{"formula": "gas-phase reaction SeH2 → SeH + H", "xc": "a collision-limit estimate on ωB97M(2)//PBE0-D3(BJ)", "remark": "not checked against measurements", "log10 of the upper limit to the high-pressure-limit rate constant (s⁻¹) at 200 °C": -20.3, "log10 of the upper limit to the high-pressure-limit rate constant (s⁻¹) at 300 °C": -14.0, "log10 of the upper limit to the high-pressure-limit rate constant (s⁻¹) at 400 °C": -9.5}
{"formula": "gas-phase reaction [Cu(iPr-amd)]2 → 2 Cu(iPr-amd)", "case": "iPr-amd: N,N'-diisopropylacetamidinato", "xc": "a collision-limit estimate on PBE0-D3(BJ)", "remark": "not checked against measurements; the functionals disagree widely", "log10 of the upper limit to the high-pressure-limit rate constant (s⁻¹) at 200 °C": -22.9, "log10 of the upper limit to the high-pressure-limit rate constant (s⁻¹) at 300 °C": -15.1, "log10 of the upper limit to the high-pressure-limit rate constant (s⁻¹) at 400 °C": -9.6}
{"formula": "gas-phase reaction SiMe(NH2)3 → Si(NH2)3 + Me", "xc": "a collision-limit estimate on r2SCAN-D4//PBE0-D3(BJ)", "remark": "not checked against measurements", "log10 of the upper limit to the high-pressure-limit rate constant (s⁻¹) at 200 °C": -21.1, "log10 of the upper limit to the high-pressure-limit rate constant (s⁻¹) at 300 °C": -14.2, "log10 of the upper limit to the high-pressure-limit rate constant (s⁻¹) at 400 °C": -9.3}
{"formula": "gas-phase reaction BH2(OH) → BH2 + OH", "xc": "a collision-limit estimate on CCSD(T)//PBE0-D3(BJ)", "remark": "not checked against measurements", "log10 of the upper limit to the high-pressure-limit rate constant (s⁻¹) at 200 °C": -51.6, "log10 of the upper limit to the high-pressure-limit rate constant (s⁻¹) at 300 °C": -39.5, "log10 of the upper limit to the high-pressure-limit rate constant (s⁻¹) at 400 °C": -30.9}
{"formula": "gas-phase reaction Sr(NH2)2 → Sr(NH2) + NH2", "xc": "a collision-limit estimate on r2SCAN-D4//PBE0-D3(BJ)", "remark": "not checked against measurements", "log10 of the upper limit to the high-pressure-limit rate constant (s⁻¹) at 200 °C": -15.1, "log10 of the upper limit to the high-pressure-limit rate constant (s⁻¹) at 300 °C": -9.6, "log10 of the upper limit to the high-pressure-limit rate constant (s⁻¹) at 400 °C": -5.7}
{"formula": "the gas-phase reaction AlMe2Cl(py) → AlMe2Cl + pyridine", "case": "py: pyridine", "xc": "a collision-limit estimate on CCSD(T)//PBE0-D3(BJ)", "remark": "not checked against measurements", "log10 of the upper limit to the high-pressure-limit rate constant (s⁻¹) at 200 °C": 4.6, "log10 of the upper limit to the high-pressure-limit rate constant (s⁻¹) at 300 °C": 7.1, "log10 of the upper limit to the high-pressure-limit rate constant (s⁻¹) at 400 °C": 8.7}
{"formula": "gas-phase reaction PdCl2(cod) → PdCl(cod) + Cl", "case": "cod: 1,5-cyclooctadiene", "xc": "a collision-limit estimate on ωB97M(2)//PBE0-D3(BJ)", "remark": "not checked against measurements", "log10 of the upper limit to the high-pressure-limit rate constant (s⁻¹) at 200 °C": -14.5, "log10 of the upper limit to the high-pressure-limit rate constant (s⁻¹) at 300 °C": -8.9, "log10 of the upper limit to the high-pressure-limit rate constant (s⁻¹) at 400 °C": -4.9}
{"formula": "gas-phase reaction PI3 → PI2 + I", "xc": "a collision-limit estimate on ωB97M-V//PBE0-D3(BJ)", "remark": "not checked against measurements", "log10 of the upper limit to the high-pressure-limit rate constant (s⁻¹) at 200 °C": -2.0, "log10 of the upper limit to the high-pressure-limit rate constant (s⁻¹) at 300 °C": 1.3, "log10 of the upper limit to the high-pressure-limit rate constant (s⁻¹) at 400 °C": 3.6}
{"formula": "gas-phase reaction SiPh(OMe)3 → Si(OMe)3 + Ph", "xc": "a collision-limit estimate on PBE0-D3(BJ)", "remark": "not checked against measurements", "log10 of the upper limit to the high-pressure-limit rate constant (s⁻¹) at 200 °C": -27.8, "log10 of the upper limit to the high-pressure-limit rate constant (s⁻¹) at 300 °C": -19.5, "log10 of the upper limit to the high-pressure-limit rate constant (s⁻¹) at 400 °C": -13.6}
{"formula": "the gas-phase reaction Ir(dmp)3 → Ir(dmp)2 + dmp", "case": "dmp: 3-dimethylaminopropyl", "xc": "a collision-limit estimate on ωB97M(2)//PBE0-D3(BJ)", "remark": "not checked against measurements", "log10 of the upper limit to the high-pressure-limit rate constant (s⁻¹) at 200 °C": -10.9, "log10 of the upper limit to the high-pressure-limit rate constant (s⁻¹) at 300 °C": -5.1, "log10 of the upper limit to the high-pressure-limit rate constant (s⁻¹) at 400 °C": -0.9}
{"formula": "gas-phase reaction ZrCp2F2 → ZrCp2F + F", "xc": "a collision-limit estimate on CCSD(T)//PBE0-D3(BJ)", "remark": "not checked against measurements", "log10 of the upper limit to the high-pressure-limit rate constant (s⁻¹) at 200 °C": -45.4, "log10 of the upper limit to the high-pressure-limit rate constant (s⁻¹) at 300 °C": -34.4, "log10 of the upper limit to the high-pressure-limit rate constant (s⁻¹) at 400 °C": -26.7}
{"formula": "gas-phase reaction SiF3(NEt2) → SiF3 + NEt2", "xc": "a collision-limit estimate on PBE0-D3(BJ)", "remark": "not checked against measurements", "log10 of the upper limit to the high-pressure-limit rate constant (s⁻¹) at 200 °C": -26.6, "log10 of the upper limit to the high-pressure-limit rate constant (s⁻¹) at 300 °C": -18.6, "log10 of the upper limit to the high-pressure-limit rate constant (s⁻¹) at 400 °C": -13.0}
{"formula": "gas-phase reaction AlCl2Br → AlClBr + Cl", "xc": "a collision-limit estimate on PBE0-D3(BJ)", "remark": "not checked against measurements", "log10 of the upper limit to the high-pressure-limit rate constant (s⁻¹) at 200 °C": -34.2, "log10 of the upper limit to the high-pressure-limit rate constant (s⁻¹) at 300 °C": -25.3, "log10 of the upper limit to the high-pressure-limit rate constant (s⁻¹) at 400 °C": -19.0}
{"formula": "gas-phase reaction SiPhCl3 → SiCl3 + Ph", "xc": "a collision-limit estimate on ωB97M(2)//PBE0-D3(BJ)", "remark": "not checked against measurements", "log10 of the upper limit to the high-pressure-limit rate constant (s⁻¹) at 200 °C": -29.0, "log10 of the upper limit to the high-pressure-limit rate constant (s⁻¹) at 300 °C": -20.6, "log10 of the upper limit to the high-pressure-limit rate constant (s⁻¹) at 400 °C": -14.7}
{"formula": "the gas-phase reaction Fe(dmap)2 → Fe(dmap) + dmap", "case": "dmap: 1-dimethylamino-2-propoxo", "xc": "a collision-limit estimate on ωB97M(2)//PBE0-D3(BJ)", "remark": "not checked against measurements; the functionals disagree widely; a ground state's spin is unsure", "log10 of the upper limit to the high-pressure-limit rate constant (s⁻¹) at 200 °C": -30.4, "log10 of the upper limit to the high-pressure-limit rate constant (s⁻¹) at 300 °C": -21.4, "log10 of the upper limit to the high-pressure-limit rate constant (s⁻¹) at 400 °C": -15.0}
{"formula": "gas-phase reaction InCl2(hmds) → InCl2 + hmds", "case": "hmds: bis(trimethylsilyl)amido", "xc": "a collision-limit estimate on ωB97M-V//PBE0-D3(BJ)", "remark": "not checked against measurements", "log10 of the upper limit to the high-pressure-limit rate constant (s⁻¹) at 200 °C": -15.4, "log10 of the upper limit to the high-pressure-limit rate constant (s⁻¹) at 300 °C": -9.0, "log10 of the upper limit to the high-pressure-limit rate constant (s⁻¹) at 400 °C": -4.6}
{"formula": "the gas-phase reaction TaCl3(NMe2)2 → TaCl3(NMe2) + NMe2", "xc": "a collision-limit estimate on ωB97M-V//PBE0-D3(BJ)", "remark": "not checked against measurements", "log10 of the upper limit to the high-pressure-limit rate constant (s⁻¹) at 200 °C": -11.7, "log10 of the upper limit to the high-pressure-limit rate constant (s⁻¹) at 300 °C": -6.2, "log10 of the upper limit to the high-pressure-limit rate constant (s⁻¹) at 400 °C": -2.3}
{"formula": "the gas-phase reaction Zr(SiH3)(NMe2)3 → Zr(NMe2)3 + SiH3", "xc": "a collision-limit estimate on CCSD(T)//PBE0-D3(BJ)", "remark": "not checked against measurements", "log10 of the upper limit to the high-pressure-limit rate constant (s⁻¹) at 200 °C": -12.7, "log10 of the upper limit to the high-pressure-limit rate constant (s⁻¹) at 300 °C": -7.3, "log10 of the upper limit to the high-pressure-limit rate constant (s⁻¹) at 400 °C": -3.5}
{"formula": "gas-phase reaction CoMe(CO)4 → Co(CO)4 + Me", "xc": "a collision-limit estimate on r2SCAN-D4//PBE0-D3(BJ)", "remark": "not checked against measurements", "log10 of the upper limit to the high-pressure-limit rate constant (s⁻¹) at 200 °C": 0.8, "log10 of the upper limit to the high-pressure-limit rate constant (s⁻¹) at 300 °C": 3.9, "log10 of the upper limit to the high-pressure-limit rate constant (s⁻¹) at 400 °C": 6.2}
{"formula": "gas-phase reaction Mo(CO)5(CNMe) → Mo(CO)4(CNMe) + CO", "case": "CNMe: methyl isocyanide", "xc": "a collision-limit estimate on ωB97M-V//PBE0-D3(BJ)", "remark": "not checked against measurements", "log10 of the upper limit to the high-pressure-limit rate constant (s⁻¹) at 200 °C": 2.3, "log10 of the upper limit to the high-pressure-limit rate constant (s⁻¹) at 300 °C": 5.2, "log10 of the upper limit to the high-pressure-limit rate constant (s⁻¹) at 400 °C": 7.3}
{"formula": "gas-phase reaction [LiH]2 → 2 LiH", "xc": "a collision-limit estimate on ωB97M(2)//PBE0-D3(BJ)", "remark": "not checked against measurements", "log10 of the upper limit to the high-pressure-limit rate constant (s⁻¹) at 200 °C": -5.1, "log10 of the upper limit to the high-pressure-limit rate constant (s⁻¹) at 300 °C": -1.3, "log10 of the upper limit to the high-pressure-limit rate constant (s⁻¹) at 400 °C": 1.3}
{"formula": "the gas-phase reaction SiMe3(OCH2CF3) → SiMe3 + OCH2CF3", "xc": "a collision-limit estimate on PBE0-D3(BJ)", "remark": "not checked against measurements", "log10 of the upper limit to the high-pressure-limit rate constant (s⁻¹) at 200 °C": -32.1, "log10 of the upper limit to the high-pressure-limit rate constant (s⁻¹) at 300 °C": -23.0, "log10 of the upper limit to the high-pressure-limit rate constant (s⁻¹) at 400 °C": -16.7}
{"formula": "gas-phase reaction [AlMe2(OMe)]2 → 2 AlMe2(OMe)", "xc": "a collision-limit estimate on r2SCAN-D4//PBE0-D3(BJ)", "remark": "not checked against measurements", "log10 of the upper limit to the high-pressure-limit rate constant (s⁻¹) at 200 °C": -6.8, "log10 of the upper limit to the high-pressure-limit rate constant (s⁻¹) at 300 °C": -2.1, "log10 of the upper limit to the high-pressure-limit rate constant (s⁻¹) at 400 °C": 1.1}
{"formula": "gas-phase reaction SbBr → Sb + Br", "xc": "a collision-limit estimate on CCSD(T)//PBE0-D3(BJ)", "remark": "not checked against measurements", "log10 of the upper limit to the high-pressure-limit rate constant (s⁻¹) at 200 °C": -12.1, "log10 of the upper limit to the high-pressure-limit rate constant (s⁻¹) at 300 °C": -7.5, "log10 of the upper limit to the high-pressure-limit rate constant (s⁻¹) at 400 °C": -4.3}